Within r2SCAN-D4//ωB97X-D3(BJ), the electron-impact fragmentation of NiOF gas into the cation NiO⁺ and the atomic anion F⁻ (remark: not checked against measurements) is found to have a 0 K thermochemical threshold energy of 10.71 eV.

Within PBE0-D3(BJ)//ωB97X-D3(BJ), the gas-phase dissociative electron attachment e⁻ + ZrCl(OMe)3 → ZrCl(OMe)2⁻ + OCH3 (remark: not checked against measurements) is found to have a 0 K thermochemical threshold energy of 4.23 eV.

Within PBE0-D3(BJ)//ωB97X-D3(BJ), the gas-phase dissociative electron attachment e⁻ + SiCl3(NEtMe) → SiCl3⁻ + NEtMe (remark: not checked against measurements) is found to have a 0 K thermochemical threshold energy of 1.13 eV.

Within PBE0-D3(BJ)//ωB97X-D3(BJ), the gas-phase dissociative ionization e⁻ + C3H8 → iPr + H⁺ + 2 e⁻ (parent molecule: propane) is found to have a 0 K thermochemical threshold energy of 17.60 eV.

electron-impact cracking of VO(NH2)2 gas to V(NH2)2⁺ + O + 2e⁻ was studied in B2GP-PLYP-D3(BJ)//ωB97X-D3(BJ) (remark: not checked against measurements), where its 0 K thermochemical threshold energy equals 13.88 eV.

electron-impact cracking of TiHF gas to TiF⁺ + H + 2e⁻ was studied in ωB97M-V//ωB97X-D3(BJ) (remark: not checked against measurements), where its 0 K thermochemical threshold energy equals 9.68 eV.

neutral THF loss from gaseous AlH3(thf) upon electron attachment to give AlH3⁻ (thf: tetrahydrofuran) was studied in B2GP-PLYP-D3(BJ)//ωB97X-D3(BJ) (remark: not checked against measurements), where its 0 K thermochemical threshold energy equals 0.79 eV.

the gas-phase ion-pair formation e⁻ + Me2NNH2 → CH3N(CH2)NH2⁺ + H⁻ + e⁻ (parent molecule: 1,1-dimethylhydrazine) was studied in ωB97M-V//ωB97X-D3(BJ) (remark: not checked against measurements), where its 0 K thermochemical threshold energy equals 8.74 eV.

dissociative electron capture by gaseous RuI2(CO)4 to give RuI(CO)4⁻ and atomic iodine was studied in B2GP-PLYP-D3(BJ)//ωB97X-D3(BJ) (remark: not checked against measurements), where its 0 K thermochemical threshold energy equals -0.84 eV.

Within r2SCAN-D4//ωB97X-D3(BJ), the loss of I⁻ from InF2I on gas-phase electron attachment to leave neutral InF2 (remark: not checked against measurements) is found to have a 0 K thermochemical threshold energy of -0.47 eV.

Within PBE0-D3(BJ)//ωB97X-D3(BJ), the gas-phase dissociative ionization e⁻ + Ta(CF3)Cl4 → TaCl4⁺ + CF3 + 2 e⁻ (remark: not checked against measurements) is found to have a 0 K thermochemical threshold energy of 9.14 eV.

Within CCSD(T)//ωB97X-D3(BJ), the process SiHFClI(g) + e⁻ → SiHFCl(g) + I⁺(g) + 2e⁻ (remark: not checked against measurements) is found to have a 0 K thermochemical threshold energy of 13.48 eV.

the gas-phase ion-pair formation e⁻ + GeCl3(NMe2) → GeCl3⁻ + NMe2⁺ + e⁻ was studied in r2SCAN-D4//ωB97X-D3(BJ) (remark: not checked against measurements; a ground state's spin is unsure; the ion is taken intact, though it has a lower isomer), where its 0 K thermochemical threshold energy equals 7.65 eV.

Within r2SCAN-D4//ωB97X-D3(BJ), electron-impact cracking of YFCl2 gas to YFCl⁺ + Cl + 2e⁻ (remark: not checked against measurements) is found to have a 0 K thermochemical threshold energy of 11.77 eV.

Within B2GP-PLYP-D3(BJ)//ωB97X-D3(BJ), the gas-phase dissociative electron attachment e⁻ + Cu(hfac)(vtms) → Cu(vtms) + hfac⁻ (hfac: hexafluoroacetylacetonato, vtms: vinyltrimethylsilane) (remark: not checked against measurements) is found to have a 0 K thermochemical threshold energy of 1.35 eV.

Within B2GP-PLYP-D3(BJ)//ωB97X-D3(BJ), dissociative electron capture by gaseous AlCl2(NC4H8) to form the AlCl2⁻ anion and neutral NC4H8 (ligand: pyrrolidino) (remark: not checked against measurements) is found to have a 0 K thermochemical threshold energy of 1.74 eV.